Compound, Case, Functional, Remark, "Log10 of the lowest-barrier hop's rate per second (charge -2, the spare oxide ion moves on, at 400 °C)"
amorphous indium gallium zinc oxide (In:Ga:Zn = 2:1:1 in atomic ratio) with interstitial oxygen, mean over sites, HSE06 (relaxed in HSE06) + transition-state theory with r2SCAN prefactors, "a learned potential made the glass; not checked against measurements; it may sooner change its charge at most sites; a lower hop is often missed; leaves out hops that are too fast for the theory, which lowers the mean", 6.0